Computed values

HISS+SOC gives a (010) film of Zr3Pt3ZnAl2 (about 12 Å thick ({10-10} on the underlying hexagonal axes), with Pd for the outermost Pt) a calculated band gap of 0.0 eV.
vdW-DF-cx gives monoclinic Sr19YAg8Zn4 (Cm, No. 8) a density of states within about 0.4 eV of the Fermi level of 0.851 states/eV per atom.
PBEsol predicts that a (110)-oriented surface of tetragonal Fe5Co3PtNi (P4mm, No. 99) (5.8 Å film) has a magnetic moment of 2.1 μB/atom.
HSE06 gives Sb substituting for Hg (Sb_Hg) (next to 1 Se and 3 Te) in trigonal Cd4Hg2Se3Te3 (P3m1, No. 156) (1 in 6) a calculated widest gap near the Fermi level of 0.821 eV and a calculated gap between filled and empty levels of 0.000 eV.